At the RPBE-D3//r2SCAN+rVV10 level, Si(100)-(2×1) with one H on each dimer atom and adsorbed SF4 (coverage 0.85 per nm², reacted: split into SF2 (on Si) and 2 × F (on Si), 2 S-F bonds opened) (remark: not checked against measurements; other products may be lower) shows a ΔE_ads, reactive, from the gas phase (exothermic < 0) of -2.17 eV.

At the rev-vdW-DF2//r2SCAN+rVV10 level, acetylacetone (enol) adsorbed on α-cristobalite SiO2(101) with 2.4 OSiMe3 and 2.4 OH per nm² (coverage 0.61 per nm², reacted: C6H11O2 (with CH3 from the surface, on Si), 1 O-H bond opened and 1 O-H bond formed) (remark: not checked against measurements; one of several forms of this termination; other products may be lower) shows a ΔE_ads, reactive, from the gas phase (exothermic < 0) of -1.17 eV.

At the r2SCAN+rVV10 level, H2O2 adsorbed on bare monoclinic HfO2(-111) (coverage 0.76 per nm², reacted: split into O2H (on Hf) and H (on O), 1 O-H bond opened) (remark: other products may be lower) shows a ΔE_ads, reactive, from the gas phase (exothermic < 0) of -2.32 eV.